nickel disilicide in No. 225, Sn in solid solution, rich limits set by the pure elements or spontaneous vacancies, ignoring other compounds by RPBE on r2SCAN geometries (remark: the same calculation in r2SCAN missed its lab check; this route is in doubt) → activation energy for Si-vacancy-mediated diffusion at equilibrium under Ni-rich conditions, referenced to the most stable site 0.97 eV, equilibrium activation energy Q for diffusion via Si vacancies in the Si-rich limit, measured from its lowest-energy site 1.44 eV
cobalt disilicide in No. 225, K in solid solution, rich limits set by the pure elements or spontaneous vacancies, ignoring other compounds by PBEsol on r2SCAN geometries (remark: the same calculation in r2SCAN missed its lab check; this route is in doubt) → activation energy for Si-vacancy-mediated diffusion at equilibrium under Co-rich conditions, referenced to the most stable site 1.25 eV, equilibrium activation energy Q for diffusion via Si vacancies in the Si-rich limit, measured from its lowest-energy site 3.03 eV
moly disilicide in No. 139, In in solid solution, rich limits set by the pure elements or spontaneous vacancies, ignoring other compounds by PBEsol on r2SCAN geometries (remark: the same calculation in r2SCAN missed its lab check; may not be converged with the cell's size; this route is in doubt) → activation energy for Si-vacancy-mediated diffusion at equilibrium under Mo-rich conditions, referenced to the most stable site 2.30 eV, equilibrium activation energy Q for diffusion via Si vacancies in the Si-rich limit, measured from its lowest-energy site 3.20 eV
iridium monosilicide in No. 62, Zn in solid solution, rich limits set by the pure elements or spontaneous vacancies, ignoring other compounds by optB86b-vdW on r2SCAN geometries (remark: the same calculation in r2SCAN missed its lab check) → activation energy for Si-vacancy-mediated diffusion at equilibrium under Ir-rich conditions, referenced to the most stable site 2.94 eV, equilibrium activation energy Q for diffusion via Si vacancies in the Si-rich limit, measured from its lowest-energy site 6.29 eV